Calculated properties

Calculations on trigonal Na2NiGeO4 [P-3m1, No. 164] with DFT (PBEsol) yield a lattice parameter a of 3.037 Å, a lattice parameter c of 12.67 Å, a mass density of 3.959 g/cm3 and a nearest-neighbor distance averaged over all atoms of 2.029 Å. With DFT (PBEsol), we obtain for orthorhombic PtPdZn2 [Pmmm, No. 47] (+1% (001) biaxial strain) a lattice parameter a of 2.874 Å, a b of 3.454 Å, a lattice parameter c of 5.649 Å, a mass density of 12.80 g/cm3, a nearest-neighbor distance averaged over all atoms of 2.653 Å and a d_min(Pt–first shell) of 2.654 Å. Calculations on monoclinic In2Al5PAs6 [Cm, No. 8] with r2SCAN meta-GGA yield a lattice parameter a of 13.49 Å, a b of 4.074 Å, a lattice parameter c of 12.26 Å, a mass density of 4.187 g/cm3, a nearest-neighbor distance averaged over all atoms of 2.459 Å and a conventional-cell β of 95.76 deg. Calculations on Ti3VO8 [C2/m] with DFT (PBEsol) yield a lattice parameter a of 9.158 Å, a b of 5.827 Å, a lattice parameter c of 4.577 Å, a mass density of 4.386 g/cm3, a nearest-neighbor distance averaged over all atoms of 1.922 Å and a conventional-cell β of 90.28 deg. Calculations on tetragonal InGaAl2P4 [P-42m, No. 111] with DFT (PBE) yield a lattice parameter a of 5.622 Å, a lattice parameter c of 5.600 Å, a mass density of 3.400 g/cm3, a nearest-neighbor distance averaged over all atoms of 2.414 Å, a d_min(In–first shell) of 2.536 Å and a longest In–neighbour distance in the first coordination sphere of 2.536 Å. With DFT (PBEsol), we obtain for Hf3ZrCN3 [Pmm2] (-2% biaxial strain in the (001) plane) a lattice parameter a of 3.146 Å, a b of 4.436 Å, a lattice parameter c of 6.514 Å, a mass density of 12.44 g/cm3, a nearest-neighbor distance averaged over all atoms of 2.218 Å and a d_min(Zr–first shell) of 2.218 Å. With DFT (PBEsol), we obtain for CuZnS2 [P3m1] (+2% biaxial strain in the (0001) plane) a lattice parameter a of 3.741 Å, a lattice parameter c of 6.087 Å, a mass density of 4.345 g/cm3, a nearest-neighbor distance averaged over all atoms of 2.278 Å, a d_min(Zn–first shell) of 2.309 Å and a longest Zn–neighbour distance in the first coordination sphere of 2.319 Å. Calculations on rhombohedral ScInN2 [R-3m, No. 166] (uniaxial [0001] strain of -1.5%) with DFT (PBE) yield a lattice parameter a of 3.292 Å, a lattice parameter c of 15.51 Å, a mass density of 6.424 g/cm3, a nearest-neighbor distance averaged over all atoms of 2.280 Å, a d_min(In–first shell) of 2.340 Å and a longest In–neighbour distance in the first coordination sphere of 2.340 Å.